Computed values

tetragonal zirconium(II) hydride, relaxed using the r2SCAN functional | r2SCAN meta-GGA | average carrier speed at the Fermi level: 5.51 ×10⁵ m/s